monoclinic La4Pd10In21 in C2/m | r²SCAN | volume-normalised absorption cross-section of a small spherical particle in water over 400–700 nm: 16 μm²/μm³ | volume-normalised absorption cross-section of a small spherical particle in water over 700–1350 nm: 4.4 μm²/μm³
tetragonal MgIr4B4 in P4_2/nmc | r²SCAN | volume-normalised absorption cross-section of a small spherical particle in water over 400–700 nm: 11 μm²/μm³ | volume-normalised absorption cross-section of a small spherical particle in water over 700–1350 nm: 6.1 μm²/μm³
tetragonal AgSn5As4 in I4/mmm | r²SCAN | volume-normalised absorption cross-section of a small spherical particle in water over 400–700 nm: 7.6 μm²/μm³ | volume-normalised absorption cross-section of a small spherical particle in water over 700–1350 nm: 2.6 μm²/μm³
tetragonal SrSnSe2F in P4/nmm | r²SCAN | volume-normalised absorption cross-section of a small spherical particle in water over 400–700 nm: 14 μm²/μm³ | volume-normalised absorption cross-section of a small spherical particle in water over 700–1350 nm: 16 μm²/μm³
orthorhombic SrPd4As2 in Cmmm | r²SCAN | volume-normalised absorption cross-section of a small spherical particle in water over 400–700 nm: 21 μm²/μm³ | volume-normalised absorption cross-section of a small spherical particle in water over 700–1350 nm: 7.5 μm²/μm³
monoclinic Ag7Au5 in C2/m | r²SCAN | volume-normalised absorption cross-section of a small spherical particle in water over 400–700 nm: 39 μm²/μm³ | volume-normalised absorption cross-section of a small spherical particle in water over 700–1350 nm: 0.82 μm²/μm³
orthorhombic Zr2RhPd in Amm2 | r²SCAN | volume-normalised absorption cross-section of a small spherical particle in water over 400–700 nm: 14 μm²/μm³ | volume-normalised absorption cross-section of a small spherical particle in water over 700–1350 nm: 5.3 μm²/μm³
triclinic Ta2Nb6W in P-1 | r²SCAN | volume-normalised absorption cross-section of a small spherical particle in water over 400–700 nm: 13 μm²/μm³ | volume-normalised absorption cross-section of a small spherical particle in water over 700–1350 nm: 4.9 μm²/μm³
monoclinic Ca2ZnAl6 in C2/m | r²SCAN | volume-normalised absorption cross-section of a small spherical particle in water over 400–700 nm: 9.7 μm²/μm³ | volume-normalised absorption cross-section of a small spherical particle in water over 700–1350 nm: 3.5 μm²/μm³
tetragonal BaSr2CaRh in P4/mmm | r²SCAN | volume-normalised absorption cross-section of a small spherical particle in water over 400–700 nm: 31 μm²/μm³ | volume-normalised absorption cross-section of a small spherical particle in water over 700–1350 nm: 10 μm²/μm³
orthorhombic Ba2In3Sn in Pmm2 | r²SCAN | volume-normalised absorption cross-section of a small spherical particle in water over 400–700 nm: 14 μm²/μm³ | volume-normalised absorption cross-section of a small spherical particle in water over 700–1350 nm: 4.7 μm²/μm³
Sc2MgCrC in P4/mmm | r²SCAN | volume-normalised absorption cross-section of a small spherical particle in water over 400–700 nm: 17 μm²/μm³ | volume-normalised absorption cross-section of a small spherical particle in water over 700–1350 nm: 5.1 μm²/μm³